According to DFT (r2SCAN), the polar Pca2₁ phase of Hf$_{0.5}$Zr$_{0.5}$O$_2$ with 6.25 cat.% Zn and 6.25 cat.% W (cell and ions relaxed to zero stress, single Hf$_{14}$Zr$_{14}$Zn$_2$W$_2$O$_{64}$ SQS cell, single-domain state, 1 along the long axis, 3 along P measured from the fluorite phase) (remark: not checked against measurements) has an elastic stiffness C$_{44}$ of 82 GPa, an elastic stiffness C$_{55}$ of 74 GPa and an elastic stiffness C$_{66}$ of 105 GPa.
At the rev-vdW-DF2 level, CH$_3$C(O)CC(CH$_3$)O on Al/Rh-terminated RhAl(110) in the presence of preadsorbed oxygen (5.9 × 10¹⁴ atoms/cm²) (slab cell with a surface area of 1.01 nm²) (remark: the surface itself rearranges) shows a shortest O–Al bond length between adsorbate and surface of 1.82 Å, a shortest C–Rh bond length between adsorbate and surface of 2.19 Å, a longest C-C bond length in the adsorbate of 1.50 Å and a longest C-O bond length in the adsorbate of 1.31 Å.